Simulation summary

## an O vacancy with added H near the interface of amorphous Al2O3 on amorphous In3GaZn2O8, 1.3 Å into the amorphous In3GaZn2O8 from interface 1
DFT-r2SCAN results
remark: one site in one model; a nearby site is lower; a lower state of another sort isn't counted; a lower structure may be missing; the passivant doesn't stay bonded at the defect; includes a wider rearrangement of the stack; not checked against measurements
energy of reaction for passivation, atoms referenced to H$_{2}$ molecules, Fermi energy at midgap of a-In$_{3}$GaZn$_{2}$O$_{8}$ (negative = exothermic): -1.97 eV

## hydroxylated β-Ga$_{2}$O$_{3}$(010) surface (5.8 terminal OH nm⁻², 5.8 bridging OH nm⁻²), reaction O-H* + Si2Cl6 → O-Si(SiCl3)Cl2* + HCl (first ligand exchange; SiCl3 = trichlorosilyl), 1.37 nm² cell
r2SCAN+rVV10 results
remark: this method missed its lab check on barriers; a lower path may exist
forward reaction barrier from the adsorbed state: 0.10 eV
transition-state energy relative to the separated reactants: -0.78 eV
reverse activation energy from the adsorbed products: 0.41 eV
ΔE‡_overall, largest rise from any state to a subsequent one, desorption step included: 0.34 eV

## gas-phase reaction ZrCl3(StBu) → ZrCl3 + StBu
ωB97M-V//PBE0-D3(BJ) results
remark: not checked against measurements
reaction enthalpy for bond cleavage at 298 K: 346.6 kJ mol⁻¹
G(products) − G(reactants) at 298 K and 1 bar: 295 kJ mol⁻¹
G(products) − G(reactants) at 500 K and 1 bar: 257 kJ mol⁻¹
G(products) − G(reactants) at 700 K and 1 bar: 219 kJ mol⁻¹

## dissociative ionization of gas-phase SiH$_{3}$Cl by electron impact to give SiH$_{2}$Cl⁺ + H + 2e⁻
ωB97M-V//ωB97X-D3(BJ) results
remark: not checked against measurements
thermochemical threshold E$_{th}$(0 K): 11.66 eV

## single gas-phase pair of neutral K and Ni atoms, lowest electronic state found, head-on collision, by centre-of-mass energy
scalar-relativistic r2SCAN results
remark: not checked against measurements
distance of closest approach r$_{0}$ at E = 1000 eV: 0.502 Å
distance of closest approach r$_{0}$ at E = 3000 eV: 0.3348 Å

## the Σ9 (221)[1-10] symmetric tilt grain boundary in fcc Au
PBEsol + Landauer transport results
remark: the same calculation in r2SCAN missed its lab check
areal resistance: 0.357 fΩ m²
mean electron reflection probability: 23.7 %
ballistic Landauer conductance per unit area: 0.6644 ×10¹⁵ S/m²

## a-InGaO (In:Ga = 3:1), Ga atom (bonded to 4 O; 3.17 Å from the defect) at interstitial H (charge +1; as a hydroxyl; nearest metals Ga at 2.5 Å, In at 2.7 Å, Ga at 2.9 Å, Ga at 3.2 Å and In at 3.2 Å)
HSE06 on r2SCAN geometries results
remark: such values missed their lab check; a learned potential made the glass
⁷¹Ga quadrupole coupling constant (C_Q): -19.4 MHz

## the transition state of the gas-phase silylation Ga(C2H5)3 + SiH4 → Ga(C2H5)2(SiH3) + C2H6, singlet path
ωB97X-D3(BJ) results
absolute frequency of the imaginary mode: 1388 cm-1
Ga–H distance for the extra bond between the two reactants: 1.67 Å
Ga-H Mayer bond order (extra bond between the reactants): 0.28
Hirshfeld charge of the first reactant fragment: 0.04 e